| crystal | symmetry | theory | result |
|---|---|---|---|
| BaRu2Cd | No. 166 | PET-OMat-S (machine-learned potential) | bulk elastic modulus 64 GPa |
| V2MoIr | No. 225 | PBEsol | formation enthalpy -0.35 eV per atom |
| InGa3N3As | No. 8 | PBEsol | volume per atom 14.6 Å³/atom |
| Ga3Al2P2Sb3 | No. 160 | B3LYP | computed smallest direct gap 0.998 eV |